Calculated properties

With Boltzmann equation in PET-MAD, on a structure that the potential relaxed and DFT didn't, we obtain for cubic iridium triphosphide (IrP3) (space group Im-3) (temperature: 300) a mean lattice thermal conductivity at 300 K by the Boltzmann equation in a learned potential of 23.03 W/(m K), a lattice thermal conductivity in its best direction at 300 K by the Boltzmann equation in a learned potential of 23.03 W/(m K), a lattice thermal conductivity in its worst direction at 300 K by the Boltzmann equation in a learned potential of 23.03 W/(m K), a ratio of the best direction's lattice thermal conductivity to the worst's at 300 K by the Boltzmann equation in a learned potential of 1.00, a mean lattice thermal conductivity with one isotope of each element at 300 K by the Boltzmann equation in a learned potential of 23.10 W/(m K) and a mean width of the phonons, as a share of their frequency, at 300 K by the Boltzmann equation in a learned potential of 0.58 %. With r²SCAN, we obtain for Mg2Mn(CN2)3 (space group P63/mcm) a density of 2.81 g/cm³, an energy above competing phases of 1 meV/atom and a cohesive energy of 5.46 eV/atom. Calculations on a (111)-oriented cubic ScFeCo2 surface (space group Fm-3m) with r²SCAN yield a surface energy of 2.16 J/m2. With r²SCAN, we obtain for a (011)-oriented monoclinic PbTi3O7 surface (space group P21/m) a surface energy of 0.70 J/m2. Calculations on orthorhombic K3TlZn2Si2Te8 (space group P222) with HSE yield a net magnetic moment of 0.00 μB/atom. Calculations on CsSbCl3 (space group Pm-3m) with r2SCAN+rVV10, from the Fermi surface yield a mean plasma frequency of 4.41 eV. With HSE, we obtain for monoclinic Y2SbO4(AsO4) (space group P2/c) a computed least direct gap of 4.91 eV. With Boltzmann equation in PET-MAD, on a structure that the potential relaxed and DFT didn't, we obtain for monoclinic CsRb2CuSiTe4 (space group Cm) (temperature: 300) a share of the lattice thermal conductivity that is tunnelling between modes at 300 K by the Boltzmann equation in a learned potential of 26.09 %, a share of the heat-carrying phonons' scattering that is by four-phonon collisions at 300 K by the Boltzmann equation in a learned potential of 15.7 %, a free path beyond which half of the heat is carried at 300 K by the Boltzmann equation in a learned potential of 7.7 nm, a lattice thermal conductivity along a at 300 K by the Boltzmann equation in a learned potential of 0.31 W/(m K), a lattice thermal conductivity along b at 300 K by the Boltzmann equation in a learned potential of 0.24 W/(m K) and a lattice thermal conductivity along c at 300 K by the Boltzmann equation in a learned potential of 0.41 W/(m K). Calculations on scandium aluminate perovskite (space group Pnma) with r²SCAN yield a bulk modulus of 229 GPa. Measurements on ScAlO3 (Pnma) find a bulk modulus of 232 GPa (orthorhombic perovskite, 298 K). With r2SCAN+rVV10, we obtain for rhombohedral SnSb4 (space group R-3m) a spin polarisation of the current, negative for the minority spin of 0.00 %, a root-mean-square Fermi velocity of 14.66 10⁵ m/s, a lowest plasma frequency of any direction of 9.62 eV, a resistivity times mean free path of 8.0 10⁻¹⁶ Ω m², a resistivity times mean free path, along the best axis of 7.9 10⁻¹⁶ Ω m² and a resistivity times mean free path, along the worst axis of 8.1 10⁻¹⁶ Ω m². With r2SCAN+rVV10, we obtain for a (121)-oriented orthorhombic MgAl2Te4 surface (space group Pmm2) a surface energy of 0.45 J/m2. Calculations on NaLiCa4Sb2O2 (space group I4/mmm) with r2SCAN+rVV10 yield a net magnetic moment of 0.00 μB/atom.